First-principles data

compound & symmetry & system & measured & functional & workfunction [eV] \\
\hline
tetragonal Sr$_{5}$Pd$_{4}$S & No. 115 & (001) slab & - & DFT-r2SCAN & 2.53 \\
orthorhombic NbTe$_{3}$ & No. 63 & (010) slab & - & r2SCAN+rVV10 & 5.01 \\
cubic Ba$_{2}$BiCdO$_{6}$ & No. 225 & (111) slab & - & DFT-r2SCAN & 4.15 \\
hexagonal Nd$_{2}$Zn$_{6}$Ge$_{3}$ & No. 189 & (10$\bar{1}$0) slab & - & DFT-r2SCAN & 3.49 \\
tetragonal SrRh$_{2}$Sb$_{2}$ & No. 129 & (101) slab & - & DFT-r2SCAN & 3.20 \\
tetragonal HfMnCo$_{4}$Al$_{2}$ & No. 123 & (112) slab & - & DFT-r2SCAN & 4.55 \\
SrPt2Ge2 & I4/mmm & (103) surface & - & DFT-r2SCAN & 3.69 \\
tetragonal NaZrSe$_{2}$ & No. 141 & (001) slab & - & DFT-r2SCAN & 3.35 \\
orthorhombic LaPd$_{4}$Ag & No. 65 & (131) slab & - & DFT-r2SCAN & 4.15 \\
Na2Pd5P3 & C2/c & (021) surface & - & DFT-r2SCAN & 3.43 \\
rhombohedral Li$_{2}$Nb$_{3}$N$_{4}$ & No. 166 & (0001) slab & - & DFT-r2SCAN & 2.41 \\
rhombohedral Pt$_{5}$Te$_{6}$ & No. 166 & (0001) slab & - & r2SCAN+D4 & 4.72 \\
hexagonal MnRhSn & No. 194 & (11$\bar{2}$4) slab & - & DFT-r2SCAN & 4.39 \\
hexagonal PtS & No. 180 & (20$\bar{2}$3) slab & - & DFT-r2SCAN & 5.48 \\
orthorhombic TiCr$_{2}$SiB$_{4}$ & No. 47 & (111) slab & - & DFT-r2SCAN & 4.68 \\
epsilon-Cu$_{15}$Si$_{4}$ & - & (100) slab & - & DFT-r2SCAN & 4.65 \\
trigonal W$_{5}$Mo & No. 164 & (01$\bar{1}$1) slab & - & r2SCAN+rVV10 & 4.32 \\
C49 ZrSi$_{2}$ & - & (130) slab & ZrSi2 (Cmcm): work function 3.95 eV & DFT-r2SCAN & 4.22 \\
V$_{2}$GaC MAX phase & - & (10$\bar{1}$0) slab & - & DFT-r2SCAN & 4.31 \\
Zr4Au2B & Fd-3m & (110) surface & - & DFT-PBEsol & 3.52 \\
hexagonal LiB & No. 194 & (21$\bar{3}$0) slab & - & DFT-r2SCAN & 2.74 \\
trigonal LuYCo$_{4}$ & No. 164 & (01$\bar{1}$2) slab & - & DFT-r2SCAN & 3.05 \\
orthorhombic Li$_{4}$Nd$_{3}$Ge$_{4}$ & No. 71 & (411) slab & - & DFT-r2SCAN & 3.51 \\
orthorhombic Ta$_{2}$NbB$_{2}$ & No. 65 & (130) slab & - & DFT-r2SCAN & 4.48 \\
orthorhombic YWC$_{2}$ & No. 62 & (103) slab & - & DFT-r2SCAN & 3.36 \\
tetragonal MgNi & No. 123 & (212) slab, non-spin-polarized & - & DFT-r2SCAN & 3.82 \\
Mg2InGa4 & Imm2 & (130) surface & - & DFT-r2SCAN & 3.89 \\
Co5B16 & Pmma & (100) surface, no spin & - & DFT-r2SCAN & 5.37 \\
hexagonal KSiAs & No. 186 & (10$\bar{1}$0) slab & - & r2SCAN+rVV10 & 2.82 \\
tetragonal Ta$_{7}$Mo$_{2}$Ga$_{3}$ & No. 131 & (116) slab & - & DFT-r2SCAN & 3.98 \\
tetragonal Sr$_{3}$LaO$_{4}$ & No. 139 & (101) slab & - & DFT-r2SCAN & 2.82 \\
orthorhombic TaW$_{2}$B & No. 63 & (010) slab & - & DFT-PBEsol & 5.10 \\